compound & case & functional & remark & adsorption energy for molecular (undissociated) adsorption, negative if favorable [eV] \\
\hline
a-HfO₂ slab with 6.7 surface OH per nm² & tetrakis(dimethylamido)hafnium adsorbed on a full inhibitor layer of CF3COOH (bound by CF3COOH + OH* → C2O2F3* + H2O; 4.2 per nm²), surface cell area 1.19 nm² & optB88-vdW//r2SCAN+rVV10 & not checked against measurements; one patch of a glass that a learned potential made & -1.01 \\